{"formula": "α-cristobalite SiO2(101) surface with 4.9 single silanol groups per nm²", "case": "band of the bend of OH bonded to Hf (one mode per cell) at the reacting site after the step Hf-O-H* + SiH(NMe2)3 → Hf-O-SiH(NMe2)2* + HNMe2 (earlier: HfCl4 binds at O-H and loses Cl as HCl, then H2O replaces the grafted group's Cl with OH, releasing HCl (three times)), in-plane cell area of 1.6 nm²", "xc": "PBEsol", "remark": "such values missed their lab check in r2SCAN+rVV10; the product may have lower forms; less sure, as it couples to atoms that were held", "ω_harm [cm⁻¹]": 636}